Computed values

compound & system & method & remark & log₁₀(k_−1/s⁻¹), reverse step, per site with θ = 1 for each reacting adsorbate, T = 300 °C \\
\hline
the reaction Ru(cymene)(tmm)* + O* → Ru(cyclo[C(C(CH3)2)CHCHC(CH3)CHCH])(tmm)* + OH* on Ru(0001) & cymene: p-cymene, tmm: trimethylenemethane & harmonic transition-state theory on RPBE//rev-vdW-DF2 & an adsorbate's ring lies on the surface, and has nearly left its metal; only an estimate, as no saddle converged & -14.2 \\
the reaction CH3CH2OH* → CH3CHOH* + H* on Mo(110) precovered with 10.7 O per nm² & 1.12 nm² cell & harmonic transition-state theory on r2SCAN+rVV10//rev-vdW-DF2 & the same calculation in rev-vdW-DF2 missed its lab check on clean surfaces' barriers; the layer rearranges into a lower form than its reference; the layer has a lower arrangement that the search missed & 2.6 \\